Calculated properties

| compound | space group | system | method | W magnetic moment [μB] |
|---|---|---|---|---|
| Cu | Fm3̄m | tungsten as a solute on the (111) face, unreconstructed, with the A step (close-packed, with a square microfacet), on the vicinal (557) surface with terraces 12.4 Å wide, one W per 7.6 Å of step, with W as an adatom on the terrace, in an hcp hollow | GGA-PBEsol | 2.4 |